| Crystal | Symmetry | System | Functional | Remark | Result |
|---|---|---|---|---|---|
| 4H-SiC(0001) passivated with one OH group per surface silicon | - | gain peak (mostly the O-H stretch of weakly hydrogen-bonded OH bonded to Hf and Si) in the infrared difference spectrum (after less before, reacting groups only, field normal to the surface, 20 cm-1 line width) of the step O-H* + HfCl4 → O-HfCl3* + HCl, simulation cell of 1.0 nm² | r2SCAN+rVV10 | not checked against measurements; an idealized termination; the product may have lower forms | IR intensity gained per cell (single-line equivalent at equal height) 2.1 km/mol |
| monoclinic ZrO2 | P21/c | N on O's site next to N on O's site, in its lowest form at each charge | HSE06 | the spin is unsure; the supercell may bias an open shell's anisotropy; its two charges lie on unlike sites or axes; not checked against measurements | CTL (+3/+2) referenced to the valence band edge, cell volume changed hydrostatically by -1.5% 2.312 eV; CTL (+3/+2) referenced to the valence band edge, cell volume changed hydrostatically by +1.5% 2.346 eV; defect level E(+3/+2) − E_v, (001) biaxial strain of -2% 2.387 eV; defect level E(+3/+2) − E_v, (001) biaxial strain of +2% 2.274 eV; CTL (+3/+2) referenced to the valence band edge at -1% strain, uniaxial loading along [100] 2.334 eV; CTL (+3/+2) referenced to the valence band edge at +1% strain, uniaxial loading along [100] 2.295 eV |
| GaF3 (01-12) with one GaF3 unit added | - | reaction Ga(OCH3)* + 2 F* → GaF2(OCH3)(g) at the added Ga atom (originally bonded to 6 F), cell area 2.01 nm² | rev-vdW-DF2//r2SCAN+rVV10 | not checked against measurements; a state may be metastable | desorption energy (E_des) of the etch product 2.75 eV |
| fragmentation SiFCH3(a) → CH3(a) + SiF(a) on (210)-oriented HfSi with silicon termination (axis convention b < c < a) | - | - | harmonic transition-state theory on optB88-vdW//rev-vdW-DF2 | the same calculation in rev-vdW-DF2 missed its lab check on barriers | 200 °C forward rate constant, log10(k/s⁻¹) -0.9; 300 °C forward rate constant, log10(k/s⁻¹) 1.6; 400 °C forward rate constant, log10(k/s⁻¹) 3.3; log10 of the backward rate constant in site⁻¹ s⁻¹ at 300 °C and unit coverages 10.0 |
| protolytic cleavage of a ligand from In(CH3)3 by (CH3)3CNH2 yielding In((CH3)3CNH)(CH3)2 and CH4 in the gas phase | - | - | transition-state theory with Eckart tunneling on ωB97M-V//ωB97X-D3(BJ) | this method missed its lab check on rates | log10(k_∞/k_coll) at 100 °C -14.7; log10(k_∞/k_coll) at 200 °C -13.1; log10(k_∞/k_coll) at 300 °C -12.0; log10(k_∞/k_coll) at 400 °C -11.1 |
| initially clean a-HfO2 carrying 2.5 HCl per square nanometre | - | recoil ejection of Hf from the surface, kick along the outward normal to the Hf atom, which has 5 Hf-O and 2 Hf-Cl bonds to the surface and lies 1.56 Å below the highest atom, 1.19 nm² cell at 0 K, one trajectory after a recoil of 19.06 eV, the departing fragment being the kicked atoms with any ligands that hung on them, less any that have broken away | r2SCAN molecular dynamics | may be off, as the trajectory didn't conserve energy well; a learned potential made the glass | height gained by the departing fragment at t = 11.8 fs 0.53 angstrom; height gained by the departing fragment at t = 23.8 fs 1.03 angstrom; height gained by the departing fragment at t = 37.3 fs 1.53 angstrom; height gained by the departing fragment at t = 52.3 fs 2.03 angstrom; height gained by the departing fragment at t = 70.3 fs 2.51 angstrom; height gained by the departing fragment at t = 95.8 fs 3.02 angstrom |
| gas-phase dissociation MgH(NEt2) → MgH + NEt2 | - | - | B2GP-PLYP-D3(BJ)//ωB97X-D3(BJ) | not checked against measurements | bond dissociation energy at 0 K 3.07 eV |
| TiN(111)/o-Hf0.5Zr0.5O2/TiN(111) heterostructure with extra O at an areal density of 5.6 nm⁻² | - | O atom (bonded to 3 Ti at 2.20 to 2.27 Å and 2 Zr at 2.30 to 2.37 Å; 3.0 Å from the defect's centre; 1.4 Å outside the electrode's outer plane that the polarization points away from) at N on O's site (1.3 Å outside the electrode's outer plane that the polarization points away from) in a stack | PBEsol ΔSCF on r2SCAN geometries | atoms' shifts narrowly missed their lab check; one small model of the interface; the oxide has a head-to-head domain wall; the shift's zero is unsure by a few tenths of an eV | ΔBE O 1s vs. the mean reference line at 3 to 5.5 Å from the metal in pristine o-Hf0.5Zr0.5O2 -0.35 eV; initial-state part of the O 1s shift (relative to the mean line 3 to 5.5 Å from the metal in the orthorhombic Hf0.5Zr0.5O2 without the defect) 0.21 eV; final-state (screening) part of the O 1s shift (relative to the mean line 3 to 5.5 Å from the metal in the orthorhombic Hf0.5Zr0.5O2 without the defect) -0.56 eV |
| α-cristobalite SiO2(101) with 4.9 single silanols per nm² | - | band of the bend of OH bonded to Si (mixed with the Si-O stretch of OH bonded to Si; motion of the slab's own bonds; 2 modes per cell) at the reacting site after the step O-Mo(NMe2)3* → O-MoH(NMe2)2* + MeN=CH2 (earlier: Mo(NMe2)4 binds at O-H and loses NMe2 as HNMe2), 1.6 nm² cell | PBEsol | not checked against measurements; the product may have lower forms | surface-normal component of the infrared intensity per cell 29 km/mol |
| Si(100)-(2×1), with one H on each dimer atom | - | band of the skeletal bend at CH bonded to two C and Ru (mixed with the skeletal bend at Ru bonded to five C and two Si; bend of CH bonded to two C and Ru; the higher in wavenumber of 2 such; one mode per cell) at the reacting site after the step Si-H* + Ru(EtCp)(dmpd) → Si-Ru(EtCp)* + Hdmpd (dmpd = 2,4-dimethylpentadienyl), 1.2 nm² cell | r2SCAN+rVV10 | the product may have lower forms | contribution of the assigned motion to the band 35 % |
| CH2CHNCH2_ads → CH2NCHCH_ads + H_ads on aluminum-terminated Ni2Al3(10-11) | - | - | r2SCAN+rVV10//rev-vdW-DF2 | the same calculation in rev-vdW-DF2 missed its lab check | E_a from the adsorbed reactant 1.48 eV; apparent activation energy relative to the gas-phase reactant -2.00 eV |
| cubic InP | F-43m | phosphorus-on-indium antisite defect neighboring tin incorporated on the indium sublattice (P_{In}–Sn_{In}), charge-state-specific ground-state geometry | r2SCAN | the pair may not be bound | V_rel (q = +3, E_F = VBM) -7.7 Å³; Ω_rel for q = +3 with E_F at the conduction-band minimum 33.4 Å³; biaxial strain coefficient of the defect formation energy ((001) plane, tensile positive), lowest value over all orientations, charge state +3, Fermi energy at the valence-band edge 26 meV/%; biaxial strain coefficient of the defect formation energy ((001) plane, tensile positive), highest value over all orientations, charge state +3, Fermi energy at the valence-band edge 36 meV/%; strain derivative of the defect formation energy for uniaxial stress along [110] (tensile strain positive), charge state +3, E_F at the VBM, minimum over defect orientations 13 meV/%; formation energy change per unit tensile strain under [110] uniaxial stress, highest value over orientations, q = +3, E_F at the valence band maximum 19 meV/% |
| cubic Mo | Im-3m | He interstitial at a ⟨100⟩ edge dislocation, b = ⟨100⟩, line direction ⟨011⟩, slip plane (011), defect spacing of 8.9 Å along the line | PBEsol | the same calculation in r2SCAN missed its lab check in other metals | defect–dislocation binding energy, positive for attraction 2.99 eV |
| the reaction RuCp2* → Ru(cyclo[CCHCHCHCH])(Cp)* + H* on Ru(10-15) precovered with 1.8 (Cp) per nm² | - | 1.69 nm² cell | rev-vdW-DF2 | this method missed its lab check on clean surfaces' barriers; it binds differently on the clean surface | change in apparent activation energy relative to the clean surface, both measured from the gas phase 1.13 eV |
| SnF4 (001) | - | reaction Sn* + 4 F* + NMe3(g) → Sn vacancy + SnF4(NMe3)(g) at a top Sn atom (originally bonded to 6 F), cell area 1.65 nm² | r2SCAN+rVV10 | not checked against measurements | overall ΔE per removed atom 2.91 eV |
| first transition state in the aqueous cleavage of the Si-O bond of Si(C(CH3)3)(OH)2-OSiH3 (a cluster model of a low-k film or a silane's monolayer) by HF2⁻ | - | 3 further explicit waters, etchant at 1 mol/L, associative path; at this point: Si-F forms | ωB97M-V/SMD//B3LYP-D4 | - | Si-O WBO (bond to leaving group) 0.64; charge of the central Si in Knizia's intrinsic atomic orbital scheme 1.76 e; leaving-oxygen IAO charge -1.02 e; forming-bond Si–F Wiberg index 0.21 |
| amorphous Ga-Zn oxide (Ga:Zn = 5:1) | - | O atom (bonded to 3 Ga at 1.82 to 1.97 Å), defect-free, quenched sample 4 | HSE06 on r2SCAN geometries | such values missed their lab check; a learned potential made the glass | ¹⁷O NMR quadrupolar coupling parameter C_Q 4.97 MHz |
| wurtzite GaN | - | iron in an interstitial position (Fe_{i}), q = +2, S = 4/2, n_def = 1×10²⁰ cm⁻³, without phonon–carrier scattering, orientational average | HSE06 (partly with r2SCAN force constants) + T-matrix and Boltzmann transport | the same calculation in r2SCAN missed its lab check on dopants that give free carriers; the defect's scattering is probably a little low; leaves out scattering by the defect's spin or reorientation; the force constants are rough | κ_L (300 K, massless defect, IFC perturbation only) 91.7 W m-1 K-1 |
| polar orthorhombic (Pca21) Hf0.75Zr0.25O2 with Si on 3.12% of the cation sites | - | cell and ions relaxed to zero stress, single Hf23Zr8SiO64 SQS cell | LDA | - | orientationally averaged static dielectric constant, clamped cell 22.7; ε_11^S (static, a = long axis) 19.7; static relative permittivity ε_r along the b axis at constant strain 25.2; polar-axis (c) static dielectric constant, strain-clamped 23.3 |
| cubic CoFe | Pm-3m | pure shear stress on the (112) plane in the [-1-11] direction | PBEsol | - | true stress in shear at 1.4% strain 0.99 GPa; true stress in shear at 3.5% strain 2.34 GPa; true stress in shear at 7% strain 4.30 GPa; true stress in shear at 10.5% strain 5.69 GPa; true stress in shear at 14% strain 6.48 GPa; true stress in shear at 17.5% strain 6.63 GPa |
| Ti(C6H6)2* → Ti(C6H6)* + C6H6* step on Si-terminated C54 TiSi2(111) at an H pre-coverage of 13.2 nm⁻² | - | A = 1.82 nm² | RPBE//rev-vdW-DF2 | the surface itself rearranges; the layer rearranges into a lower form than its reference; the layer has a lower arrangement that the search missed; counts from the reactant's rearranged layer; the search may have missed a lower arrangement of the layer; may include a further rebuilding of the surface; DFT didn't follow the whole path; the saddle is mainly another motion than the bond's breaking; the reactant is unbound in this method, so this means little | E_a from the adsorbed reactant 1.20 eV |
| monoclinic YAl3N4 | Cm | cerium incorporated on the aluminum sublattice (Ce_{Al}), ordered alloy, Wyckoff position 2a, coordinated by 4 N at an average distance of 1.96 Å | DD-RSH-CAM | not checked against measurements | 0–0 transition energy for electron capture starting from charge state +1 2.17 eV; relaxation energy for electron capture in charge state +1 0.96 eV; mean phonon energy ħω for electron capture at q = +1 78 meV; lower bound on the HR factor for electron capture at charge +1 12.3; classical barrier for nonradiative electron capture in the +1 charge state 0.38 eV; PL band maximum ħω_max for radiative capture of a CBM electron in charge state +1 1.21 eV |
| a-Si2N2O with 1.7 NH2/nm², 3.4 OH/nm² and 3.4 NH/nm² | - | F atom (in C2HF3O2; bonded to C; one of 3 alike) of reacted CF3COOH (inserted into a surface Si-N bond), adsorption density 0.85 nm⁻² | r2SCAN ΔSCF on r2SCAN+rVV10 geometries | not checked against measurements; one small patch, and a learned potential made the glass; the surface is metastable, as it has a lower form; other products may be lower | F 1s binding energy shift relative to F bonded to C in gas-phase CF3COOH -1.45 eV; initial-state term of ΔE_B(F 1s) relative to F attached to C in CF3COOH gas -0.45 eV; screening contribution to the F 1s binding energy shift with respect to F bound to C in gaseous CF3COOH -1.00 eV |
| intermediate of the gas-phase ligand exchange Ir(acac)(cod) + AlI3 → Ir(cod)I + Al(acac)I2 | - | singlet, with both the old and the new bonds; acac: acetylacetonate, cod: 1,5-cyclooctadiene | PW6B95-D3(BJ)//ωB97X-D3(BJ) | not checked against measurements | ΔH_298 with respect to the isolated reactants -145.6 kJ/mol |